{"formula": "LiCoF4", "sg": "P21/c", "xc": "DFT (r2SCAN)", "remark": "not the ground state; without LO-TO splitting", "highest zone-center phonon [cm⁻¹]": 595}
{"formula": "Mn₂Fe₂PtNi₅", "sg": "P4mm", "case": "-0.5% uniaxial strain along [001]", "xc": "DFT-PBE", "lattice constant a [Å]": 2.661, "lattice constant c [Å]": 17.22, "density [g/cm³]": 9.670, "mean distance to the nearest neighbour [Å]": 2.530, "shortest distance from Pt to its first shell of neighbours [Å]": 2.661, "longest distance from Pt to its first shell of neighbours [Å]": 2.665}
{"formula": "Ag₃Cu₃Sn₂", "sg": "Pm", "case": "-1% uniaxial strain along [001]", "xc": "DFT (r2SCAN)", "volume [Å³ per atom]": 16.5}
{"formula": "C15 LuRh2", "sg": "Fd-3m", "xc": "DFT-PBEsol", "calculated band gap [eV]": 0.00, "observed": "band gap 0 eV (Laves, a metal, no gap)"}
{"formula": "ruthenium diselenide (RuSe₂)", "sg": "Pnnm", "case": "on the lattice of FeSe2", "xc": "PET-MAD-S 1.6 (machine-learned potential)", "bulk modulus [GPa]": 239}
{"formula": "Pt₃PdGeSi₃", "sg": "Pm", "case": "+1% biaxial strain in the (010) plane", "xc": "DFT (r2SCAN)", "density of states within about 0.2 eV of the Fermi level [states/eV per atom]": 0.242, "energy relative to the unstrained cell [meV/atom]": 2.156, "mean in-plane stress, positive in tension [GPa]": 2.304}
{"formula": "titanium monosilicide (TiSi)", "sg": "P6₃/mmc", "xc": "DFT-PBE", "remark": "doubtful: it includes the strain energy of another functional's geometry", "formation energy [eV per atom]": -0.07, "observed": "TiSi (orthorhombic, Pnma): formation enthalpy -39.2 kcal/mol, or -0.85 eV/atom"}
{"formula": "ordered YNi₄Ga₀.₅Al₀.₅", "sg": "Cmmm", "case": "-0.5% biaxial strain in the (010) plane", "xc": "DFT-PBE", "density of states within about 0.4 eV of the Fermi level [states/eV per atom]": 0.664}
{"formula": "ordered ZnS₀.₄Se₀.₄Te₀.₂", "sg": "I4̄m2", "case": "+2% uniaxial strain along [001]", "xc": "Stillinger-Weber (force field)", "energy relative to the unstrained cell [meV/atom]": 1.800, "uniaxial stress, positive in tension [GPa]": 1.255}
{"formula": "WZr₃Te₈", "sg": "Imm2", "xc": "optB88-vdW", "volume [Å³ per atom]": 30.8}
{"formula": "WTiSe₂Te₂", "sg": "P6̄m2", "xc": "PBE+D3(BJ)", "volume [Å³ per atom]": 22.3}
{"formula": "ordered TlGaS₀.₅Se₁.₅", "sg": "P3m1", "xc": "PET-OMat-S+D3(BJ) (machine-learned potential)", "shear modulus (Hill average) [GPa]": 15.01, "Young's modulus (Hill average) [GPa]": 38.21, "elastic constant C11 [GPa]": 64.39, "elastic constant C12 [GPa]": 24.55, "elastic constant C13 [GPa]": 12.87, "elastic constant C33 [GPa]": 36.79}
{"formula": "ordered Sr₀.₅Ca₀.₅TaO₃", "sg": "Imm2", "xc": "DFT (LDA)", "volume [Å³ per atom]": 12.3}
{"formula": "ordered In₀.₅Ga₀.₅As₀.₅Sb₀.₅", "sg": "R3m", "xc": "DFT-PBEsol", "density [g/cm³]": 5.533, "mean distance to the nearest neighbour [Å]": 2.609, "lattice constant a [Å]": 4.309, "lattice constant c [Å]": 21.35, "mean distance from the As site to its 4 nearest neighbours [Å]": 2.594}
{"formula": "PbZrO3", "sg": "Amm2", "case": "-2% uniaxial strain along [010]", "xc": "DFT-PBE", "hole mass (harmonic mean over directions) [m_e]": 0.634, "energy relative to the unstrained cell [meV/atom]": 3.367, "uniaxial stress, positive in tension [GPa]": -3.446}
{"formula": "ordered Sn₀.₅Ge₀.₅O₂", "sg": "Cmmm", "case": "+1.5% biaxial strain in the (001) plane, other dimensions held", "xc": "DFT-PBEsol", "energy relative to the unstrained cell [meV/atom]": 5.709, "mean in-plane stress, positive in tension [GPa]": 5.921}
{"formula": "ordered Sn₀.₁₂₅Si₀.₈₇₅C", "sg": "P3m1", "xc": "DFT (r2SCAN)", "volume [Å³ per atom]": 11.0}
{"formula": "ordered Si₁.₅Ge₀.₅C", "sg": "I4̄m2", "xc": "revPBE", "density of states within about 0.2 eV of the Fermi level [states/eV per atom]": 0.070}
{"formula": "ordered Ta₀.₅Nb₀.₅N", "sg": "P3̄m1", "xc": "MACE-MPA-0 (machine-learned potential)", "volume [Å³ per atom]": 10.8}
{"formula": "zinc silicon nitride (ZnSiN₂)", "sg": "R3m", "xc": "mBJ", "electron effective mass [electron masses]": 0.29}
{"formula": "TiWO₅", "sg": "I4mm", "xc": "DFT-PBEsol", "remark": "doubtful", "electron effective mass [electron masses]": 0.36}
{"formula": "ordered Sn₀.₃Ge₀.₄Si₀.₃", "sg": "Cm", "xc": "PET-MAD-S 1.6 (machine-learned potential)", "shear modulus (Hill average) [GPa]": 34.59, "Young's modulus (Hill average) [GPa]": 87.22, "Poisson's ratio (Hill average)": 0.261, "Vickers hardness (empirical estimate) [GPa]": 5.223, "longitudinal speed of sound in a polycrystal [km/s]": 4.736, "transverse speed of sound in a polycrystal [km/s]": 2.694}
{"formula": "Cd2SnBr6", "case": "sheet", "xc": "LDA+U", "calculated smallest direct gap [eV]": 2.679}
{"formula": "strontium stannate (SrSnO₃)", "sg": "Pm3̄m", "case": "on the lattice of SrTiO3", "xc": "DFT-PBEsol", "shear modulus (Hill average) [GPa]": 128.0, "Young's modulus (Hill average) [GPa]": 332.0, "elastic constant C11 [GPa]": 521.7, "elastic constant C12 [GPa]": 148.9, "elastic constant C44 [GPa]": 99.07}
{"formula": "copper dialuminide (CuAl₂)", "sg": "Fm3̄m", "case": "on the lattice of AuAl2", "xc": "DFT-PBEsol", "density of states within about 0.2 eV of the Fermi level [states/eV per atom]": 0.319, "mean Fermi velocity [10⁵ m/s]": 10.89}
{"formula": "Pb₃HfNb₂O₉", "sg": "P4/mmm", "case": "on the lattice of Pb3HfTi2O9", "xc": "DFT-PBE", "calculated band gap [eV]": 0.00}
{"formula": "TaMo₃C₄", "sg": "Pm3̄m", "xc": "DFT (r2SCAN)", "remark": "doubtful", "density of states within about 0.2 eV of the Fermi level [states/eV per atom]": 0.549, "elastic constant C11 [GPa]": 683.5}
{"formula": "YScAl₂N₄", "sg": "Pmm2", "case": "-4.5% uniaxial strain along [100]", "xc": "r2SCAN+rVV10", "electron effective mass [electron masses]": 0.36}
{"formula": "ordered PbZr₀.₅Ti₀.₅O₃", "sg": "Pmm2", "xc": "BLYP", "remark": "doubtful: it relaxed to a cell whose proportions differ from the given one's by over 8%", "hole mass (harmonic mean over directions) [m_e]": 0.666, "shear modulus (Hill average) [GPa]": 26.97, "Young's modulus (Hill average) [GPa]": 69.86, "Poisson's ratio (Hill average)": 0.295, "longitudinal speed of sound in a polycrystal [km/s]": 3.658, "observed": "PbZr0.5Ti0.5O3 (alloy): shear modulus 30 GPa (ceramic, sample possibly porous)"}
{"formula": "Nb₂GeS", "sg": "Imm2", "xc": "SevenNet-0 (machine-learned potential)", "volume [Å³ per atom]": 16.9}
{"formula": "CsLi₂Cl₃", "sg": "Cmcm", "xc": "rev-vdW-DF2", "calculated smallest direct gap [eV]": 5.379}
{"formula": "MoSTe", "case": "2D sheet, -2% uniaxial strain along a shortest lattice vector", "xc": "LDA (VWN)", "remark": "doubtful", "electron effective mass [electron masses]": 0.66}